First-principles data

According to PET-OMat-S+D3(BJ) (machine-learned potential), Bi2Al4O9 (Pbam) (+6.75% shear strain between [001] and [010]) has a strain energy per atom of 14.01 meV per atom and a stress in shear of 5.477 GPa.

According to Stillinger-Weber (force field), Cd5Zn5S2Te8 (Cm) (+1% biaxial strain in the (100) plane) has a strain energy per atom of 1.741 meV per atom and an avg. in-plane stress (+ = tension) of 0.946 GPa.

According to DFT (PBE), Pt4AlTlP3I3 (P3m1) (uniaxial [0001] strain of -4.5%) (remark: doubtful: it relaxed to a cell whose proportions differ from the given one's by over 8%) has a strain energy per atom of 1.707 meV per atom and an applied uniaxial stress (σ > 0 for tension) of -0.733 GPa.

At the r2SCAN meta-GGA level, Al2AsN (Cm) (biaxially strained by -0.5% in the (010) plane) shows a strain energy per atom of 0.521 meV per atom and an avg. in-plane stress (+ = tension) of -1.028 GPa.

According to MACE-MPA-0 (machine-learned potential), the Fe-Co compound FeCo3 (Cmmm) (+2.4% biaxial strain in (001), no Poisson relaxation) has a strain energy per atom of 13.96 meV per atom and an avg. in-plane stress (+ = tension) of 7.950 GPa.

According to PET-OMAD-S (machine-learned potential), Ti2V2CN (C2/m) (biaxially strained by +1% in the (001) plane) has a strain energy per atom of 3.338 meV per atom and an avg. in-plane stress (+ = tension) of 4.626 GPa.

At the DFT (PBE) level, NaCl-type YbSe (biaxially strained by +1% in the (001) plane) shows a strain energy per atom of 2.209 meV per atom and an avg. in-plane stress (+ = tension) of 1.391 GPa.

At the DFT (PBE) level, rutile (TiO2) (uniaxial [001] strain of -1%) shows a strain energy per atom of 1.231 meV per atom and an applied uniaxial stress (σ > 0 for tension) of -3.833 GPa.

According to PET-OMat-S (machine-learned potential), the Mn-Fe-Ni compound Mn3FeNi4 (P4/mmm) (+2% biaxial strain in (001), no Poisson relaxation) has a strain energy per atom of 8.289 meV per atom and an avg. in-plane stress (+ = tension) of 5.405 GPa.

According to MACE-MPA-0 (machine-learned potential), Ca2MgPbGe2 (P-4m2) (+2.4% biaxial strain in the (110) plane) has a strain energy per atom of 7.274 meV per atom and an avg. in-plane stress (+ = tension) of 1.623 GPa.

At the DFT (PBE) level, ordered Hf0.5Zr0.5O2 (P-4m2) (biaxially strained by +2% in the (001) plane) shows a strain energy per atom of 14.56 meV per atom and an avg. in-plane stress (+ = tension) of 10.28 GPa.

At the DFT (PBEsol) level, CsCu2Cl3 (cesium copper chloride) (Cmcm) (+4.5% biaxial strain in (001), no Poisson relaxation) shows a strain energy per atom of 6.453 meV per atom and an avg. in-plane stress (+ = tension) of 0.948 GPa.